First-principles data

SiOCH model surface of methylated a-SiO₂ (2.8 Si-CH₃/nm², 1.4 OH/nm²), bis(ethylcyclopentadienyl)ruthenium adsorbed on a full inhibitor layer of (dimethylamino)dimethyl(3,3,3-trifluoropropyl)silane (bound by SiMe2(C2H4CF3)(NMe2) + H* → SiC5H10F3* + C2H7N; 0.7 per nm²), 1.45 nm² supercell, gas pressure 10 Pa by transition-state theory on HSE06-D3(BJ)//r2SCAN+rVV10 (remark: not checked against measurements; one patch of a glass that a learned potential made; the slab may have a lower form; with estimated vibrations) -> common logarithm of the fraction of sites occupied by the intact molecule at equilibrium at 250 °C, disregarding reactions -7.5